Computed values

| compound | case | method | remark | ΔE_B(Hf 4f7/2) relative to the substrate line [eV] | initial-state component of the Hf 4f7/2 binding energy shift with respect to the substrate line [eV] | relaxation contribution to the Hf 4f7/2 chemical shift with respect to the substrate peak [eV] |
|---|---|---|---|---|---|---|
| HfO₂(1̄11) (monoclinic, fluorinated, F coverage 18.3 nm⁻²) | surface Hf atom (bonded to 4 F and 4 O; 2.2 Å below the adsorbate-free surface's top heavy atom) beside intact adsorbed EtCOOH, adsorbate coverage of 0.76 per nm² | r2SCAN ΔSCF on r2SCAN+rVV10 geometries | its lab check passed, but had no case like this; the surface is metastable, as it has a lower form; a bond of the surface opens; less sure for a transition metal in a compound | 0.93 | 0.60 | 0.33 |